formula	symmetry	theory	result
NbMo2C2	R-3m	phonons alone in r2SCAN, at 300 K	conduction-electron mean free path at 300 K calculated with r2SCAN plus any correction for spin-orbit interaction 3.4 nm; resistivity due to electron-phonon scattering at 300 K 25.78 μΩ cm
CaNi2GeAs	I4mm	phonons alone in r2SCAN, at 300 K	conduction-electron mean free path at 300 K calculated with r2SCAN plus any correction for spin-orbit interaction 4.6 nm; phonon-limited electrical resistivity at 300 K (r2SCAN, including any spin-orbit correction) 29.57 μΩ cm
Cu3AsS4	P-43m	phonons alone in r2SCAN, at 300 K	conduction-electron mean free path at 300 K calculated with r2SCAN plus any correction for spin-orbit interaction 6.0 nm; resistivity due to electron-phonon scattering at 300 K 71.96 μΩ cm
YPdZn	P-62m	phonons alone in r2SCAN, at 300 K	conduction-electron mean free path at 300 K calculated with r2SCAN plus any correction for spin-orbit interaction 3.2 nm; phonon-limited electrical resistivity at 300 K (r2SCAN, including any spin-orbit correction) 56.41 μΩ cm